Calculated properties

GGA-PBEsol gives AuIn2Sn (P-3m1) a formation energy from the elements of -0.2 eV/atom. HSE gives wurtzite MgTe a calculated minimum vertical gap between the valence and conduction bands of 3.38 eV and a calculated electronic band gap Eg with SOC included of 3.09 eV. Experiment gives it a band gap of 3.49 eV (β, wurtzite, direct). r²SCAN gives CHf3Mn3 (Fd-3m) a mean atomic volume of 16 Å^3/atom. r²SCAN predicts that InMg3N3 (P63/mmc) has a mean atomic volume of 15 Å^3/atom. r²SCAN+rVV10 predicts that BiCu3O4 (I4/mmm) has a formation energy from the elements of -0.8 eV/atom. LDA+U, by the generalised Bloch theorem gives MnO5Zn4 (R3m) a spin-spiral period length 2π/q via the generalized Bloch theorem (GBT) of 10 angstrom. r²SCAN+rVV10 predicts that Mo2O7W (Pc) (remark: the magnetic order is undecided) has a net magnetic moment μ of 0.0 μB/atom. r²SCAN+rVV10 predicts that VSbP (Pmma) has a mean atomic volume of 19 Å^3/atom. r²SCAN+U predicts that GeNiO5Ti (Cc) has a mean atomic volume of 10 Å^3/atom. r²SCAN predicts that Al4Mg2N8SiZr (Pm) has a calculated density of 3.65 g/cc, an E_hull (compound itself excluded from the hull) of 62 meV/atom and a cohesive energy per atom of 5.65 eV/atom. r²SCAN+rVV10 gives Ge3S5 (R-3m) a formation energy from the elements of -0.1 eV/atom. r²SCAN gives Fe2CuGe (F-43m) a maximum local magnetic moment of 2.82 μB, a μ_0M_s of 0.00 T, a Fermi-level spin polarization magnitude of 0.00 % and a ferromagnetic stabilization energy relative to the lowest competing magnetic order of -14 meV per magnetic atom. r²SCAN+U+rVV10 predicts that GeMgO6Te (P321) has a calculated density of 5.70 g/cc. r²SCAN predicts that As4BaFe4La(001) surface (P4/mmm) has a WF of 1.6 eV. G0W0@HSE06 with spin-orbit coupling gives LiBeGe14Bi (F-43m) (start: HSE06) a class margin from G₀W₀ quasiparticle energies of 0.41 eV. r²SCAN+rVV10 gives NiGaTe2 (I-42d) a calculated bandgap energy of 0.0 eV. r²SCAN+U gives CrIn2O3 (Cm) (remark: the magnetic order is undecided) a maximum local magnetic moment of 2.45 μB, a μ_0M_s of 0.40 T, a Fermi-level spin polarization magnitude of 4 % and a ferromagnetic stabilization energy relative to the lowest competing magnetic order of 0.0 meV per magnetic atom. r²SCAN+U predicts that Ac2MnNiO6 (R-3) has a mean atomic volume of 12 Å^3/atom. r²SCAN gives MgSi(012) surface (P21/m) a WF of 4.2 eV. r²SCAN gives O4SiZn2 (Pnma) a calculated density of 5.02 g/cc, an E_hull (compound itself excluded from the hull) of 63 meV/atom and a cohesive energy per atom of 4.91 eV/atom. Experiment gives O4SiZn2 (willemite, R-3) a density of 4.17 g/cm³ (X-ray density from cell). r²SCAN predicts that O2TeZr2(103) surface (I4/mmm) has a WF of 3.0 eV. r²SCAN gives O5PtZn3 (Pca21) a formation energy from the elements of -1.2 eV/atom. HSE gives Al2CrLa2O9Sr (I4/mmm) a calculated minimum vertical gap between the valence and conduction bands of 2.09 eV, a calculated density of 6.26 g/cc and an E_hull (compound itself excluded from the hull) of 28 meV/atom. r²SCAN predicts that Al2Ba2N4Sr (C2/c) has a formation energy from the elements of -1.1 eV/atom. r²SCAN+rVV10 predicts that MgSiO2(CO3) (Pc) has a mean atomic volume of 10 Å^3/atom. r²SCAN gives AlInO4Sr (P21/m) a net magnetic moment μ of 0.0 μB/atom. r²SCAN predicts that Mg2O5Y2 (P21/m) has a calculated minimum vertical gap between the valence and conduction bands of 4.72 eV. r²SCAN gives Al3Fe3PtSi (R3) a maximum local magnetic moment of 2.04 μB, a μ_0M_s of 0.61 T, a Fermi-level spin polarization magnitude of 71 % and a ferromagnetic stabilization energy relative to the lowest competing magnetic order of 11 meV per magnetic atom. r²SCAN+rVV10 gives Mo3Se8V (P-6m2) a calculated density of 6.50 g/cc, an E_hull (compound itself excluded from the hull) of 3 meV/atom, a cohesive energy per atom of 4.49 eV/atom and a total DOS at the Fermi energy of 0.05 per eV per atom. r²SCAN+rVV10 predicts that Ge3In2Sb2 (R-3m) has a net magnetic moment μ of 0.0 μB/atom. r²SCAN+rVV10 predicts that La2PdAg2Bi4 (P4/nmm) has a mean atomic volume of 26 Å^3/atom. r²SCAN gives ZrTi2NbVN5 (R3m) a bulk modulus of 266 GPa.